Simulation summary

Crystal  Case  Functional  Remark  min. Si-Ni bond distance [Å]  Largest bonded Si–Ni distance [Å]  Internuclear distance of the silicon-silicon bond [Å]  r(Si_surf–Cl_ads) [Å]
bare Pnma-NiSi(010) (shortest cell edge along b)  surface Si atom (bonded to 4 Ni and Si, and to Cl of the adsorbate; 0.1 Å above the adsorbate-free surface's top heavy atom) beside reacted SiCl4 (split into Cl3Si (on Ni and Si) and Cl (on Si)), θ = 0.89 nm⁻²  r²SCAN+rVV10  the thin slab distorts; the surface is metastable, as it has a lower form; other products may be lower  2.26  2.43  2.47  2.09